Computed values

[LDA] Sn-alloyed SrTiO3 perovskite with 7 Sn on the Ti sublattice per 8 formula units, one quasi-random cell, stress-free, space group P-1, pseudocubic axes a ≤ b ≤ c, single domain at 0 K and fixed strain (remark: not checked against measurements; omits the quantum motion that keeps real SrTiO3 non-polar): relative permittivity ε_r in the a direction from the D–E chord between ±1 MV/cm = 20.8, P_ind along a at 1 MV/cm = 1.75 μC/cm2, W_st (1 MV/cm, E ∥ a) = 0.88 J/cm³